DFT results

formula	case	functional	remark	result
clean Mo(110)	reaction SiH3(NiPr2) → SiH2(NiPr2)* + H* (SiH3(NiPr2) = (diisopropylamino)silane) at a full inhibitor layer of butanethiol (bound by BuSH → C4H9S* + ½ H2; 5.9 per nm²), less one molecule per cell,, A = 1.54 nm² per cell	r²SCAN+rVV10	not checked against measurements; other bonds change too	ΔEr for forming the adsorbed products from the non-interacting reactants -0.74 eV
dissociation of adsorbed CHC into adsorbed C2 and H on F-precovered Ru(0001) (11.8 F atoms per nm²)	in-plane cell area 1.02 nm²	optB88-vdW//rev-vdW-DF2	not checked against measurements; the layer rearranges into a higher form than its reference, and a lower one may exist	ΔEr (each adsorbed species calculated separately) 1.59 eV
a-SiO2 (4.1 OH/nm²)	reaction [C2H3O2]* + WF6 → F* + [C2H3O2]WF5 at a full inhibitor layer of acetic acid (bound by AcOH + OH* → C2H3O2* + H2O; 3.4 per nm²), A = 1.45 nm² per cell	r²SCAN+rVV10	not checked against measurements; one patch of a glass that a learned potential made; the slab has a lower form	ΔEr for forming the adsorbed products from the non-interacting reactants -1.08 eV; ΔE, separated reactants → separated products -0.06 eV